Computed values

Cd₂PCl in I4̄2d, No. 122 was studied in r2SCAN+rVV10, where its elastic shear modulus equals 8 GPa and its tensile modulus equals 23 GPa.

Hf3Ta7C6 in R-3m was studied in r2SCAN, where its elastic shear modulus equals 131 GPa and its tensile modulus equals 336 GPa.

UW₄C₄ in I4/m, No. 87 was studied in r2SCAN, where its elastic shear modulus equals 117 GPa and its tensile modulus equals 300 GPa.

Cu₄GeO₄ in I4̄m2, No. 119 was studied in r2SCAN+U, where its elastic shear modulus equals 18 GPa and its tensile modulus equals 49 GPa.